Simulation summary

At the HSE06 level, a (10-10)-oriented hexagonal Gd3CuSiS7 surface in P63, No. 173 (top layer S, then S and Gd, from the bulk band edges) shows an electron affinity of 3.64 eV.

At the HSE06 level, a (1 0 -1)-oriented monoclinic SrCa(O2)2 surface in C2, No. 5 (top layer 2 O, then SrCa, from the bulk band edges) shows an electron affinity of 0.57 eV.

At the HSE06 level, a (-1 1 1)-oriented triclinic BaAg2SnTeSe3 surface in P1, No. 1 (top layer Se, then Se and AgSn, from the bulk band edges) shows an electron affinity of 4.03 eV.

At the HSE06 level, the (101) surface of MgAlF5 in Immm (ending in half a plane of AlF2 over F, from the bulk band edges) shows an electron affinity of 1.49 eV.

According to r2SCAN, a (1 0 0)-oriented alpha-sodium tetrathiophosphate surface (top layer S, then S and Na3P, from the bulk band edges) has an electron affinity of 3.30 eV.

According to r2SCAN, a (0 1 0)-oriented orthorhombic K3LiSi4 surface in Pnma, No. 62 (top layer half a plane of Li, then K, from the bulk band edges) has an electron affinity of 0.97 eV.

According to HSE06, a (1 0 2)-oriented tetragonal BaLa2ZnO5 surface in I4/mcm, No. 140 (top layer La, then O, from the bulk band edges) has an electron affinity of 0.09 eV.

According to HSE06, a (1 0 0)-oriented monoclinic CrAsS4 surface in C2/m, No. 12 (top layer 2 S, then CrAs, from the bulk band edges) has an electron affinity of 5.99 eV.